First-principles data

formula  symmetry  system  method  result
Fe2Ni3Al  P4/mmm  -  r²SCAN  volume 11 Å³/atom
tetragonal CuLiKCsTe2  P-4m2  -  HSE06+D3  formation energy -1.0 eV/atom
Y2Pd6B  R-3m  (10-11) surface  GGA-PBEsol  surface energy 1.3 J/m2
orthorhombic MoMgBiLiO6  Pnma  -  r²SCAN  formation energy -2.2 eV/atom
ZnGa2SnN4  Pmn21  -  r²SCAN  electronic permittivity by r2SCAN 6.18
GaO  Pbca  -  rev-vdW-DF2  density 4.85 g/cm³; energy above competing phases -33 meV/atom
W3Te2Se4  Cm  -  G0W0@r²SCAN  calculated excess of the least direct gap over the band gap by G0W0, before the exciton 0.25 eV
orthorhombic RuReP  Pnma  -  r²SCAN  bulk modulus 294 GPa
BaAuC4  P6/mmm  -  r²SCAN+rVV10  formation energy -0.3 eV/atom
Zr2N  P42/mnm  (201) surface  r²SCAN  work function 3.0 eV
rhombohedral LaTlSe2  R-3m  -  r²SCAN+rVV10  formation energy -1.6 eV/atom
cubic Os2TaTi  Fm-3m  -  r²SCAN  net magnetic moment 0.0 μB/atom